DFT results

Q: What does optB88-vdW give for a sheet of ordered Hf0.75Zr0.25S0.5SeTe0.5 (remark: doubtful: it includes the strain energy of another functional's geometry)?
A: The ΔE_mix vs. isostructural 2D Hf2SSe2Te and 2D Zr2SSe2Te is -0.894 meV per atom.

Task: estimate the HSEsol result for a sheet of ordered Hf0.5Zr0.5S0.5SeTe0.5 (remark: doubtful: it includes the strain energy of another functional's geometry).
Answer: ΔE_mix vs. isostructural 2D Hf2SSe2Te and 2D Zr2SSe2Te 0.140 meV per atom